Simulation summary

Task: estimate the r2SCAN meta-GGA result for v_Te^{0} (next to 3 Pb and 3 Sn) in Pb4SnSTe4 (C2/m) (30 atoms/cell).
Answer: average nearest-neighbor outward relaxation at the defect site -0.146 Å and largest displacement of a host atom 0.480 Å

Task: estimate the DFT (PBEsol) result for NaHClBr (Cm).
Answer: harmonic mean of the directional hole effective masses 1.876 mₑ, Hill-averaged shear modulus G_H 2.76 GPa, Hill Young's modulus E_H 7.76 GPa, Hill-averaged Poisson ratio 0.408 and longitudinal sound velocity v_l (polycrystalline) 2.779 km/s

Q: What does HSE06 hybrid DFT give for ordered Ga0.125Al0.875Sb0.25As0.75 (Pmm2)?
A: The ΔH_f is -0.5 eV atom⁻¹.

Task: estimate the HSE06 hybrid DFT result for v_Mo^{0} in NbMoPt2Al4 (Pmm2) (32-atom supercell, referenced to the pure elements) (remark: doubtful: it includes the strain energy of another functional's geometry).
Answer: defect formation enthalpy ΔH_f -0.7 eV

Task: estimate the SevenNet-0 (machine-learned potential) result for Ag2SiO3 (Pmmn).
Answer: B_0 92 GPa

Task: estimate the DFT (PBEsol) result for Cd_In (site 3 of 5) in Sr3ScIn12 (P4/mmm) (site fraction 1/24).
Answer: ΔE_sub 0.2 eV

Q: What does HSE06 hybrid DFT give for the (110) surface of ScAu2Zn (Fm-3m) (4.6 Å film) (remark: doubtful)?
A: The E_vac − E_F is 4.1 eV.

Task: estimate the DFT (PBEsol) result for NiAuSn6(11-20) surface (R-3) (slab thickness = 12.7 Å).
Answer: E_vac − E_F 4.3 eV

Q: What does r2SCAN+SOC give for SrIrCuZn(11-20) surface (R3m) (slab thickness = 6.4 Å)?
A: The E_vac − E_F is 3.5 eV.

Q: What does TPSSh give for ordered In0.8Al0.2As0.2Sb0.8 (P1)?
A: The computed maximum gap around the Fermi energy is 0.427 eV and the computed E_gap (HOMO-LUMO) is 0.427 eV.

Task: estimate the DFT (PBEsol) result for Mg4Zn3 (P63/m) (remark: without LO-TO splitting).
Answer: top zone-centre optical mode 304 1/cm

Q: What does r2SCAN meta-GGA give for Cl substituting for Se in LiCu2TaSe4 (P-42m) (1 in 16)?
A: The lattice constant a is 5.648 Å, the c is 6.307 Å, the ⟨d⟩ from the doped site to its 4 NNs is 2.674 Å and the relative change in volume per atom is 0.416 %.